Simulation summary

## excess Mo atom in non-crystalline Ga2O3, charge +4, mean over cells' lowest sites
r2SCAN results
remark: a learned potential made the glass; charge or spin leaves the guest in some cells
net spin moment: 1 μB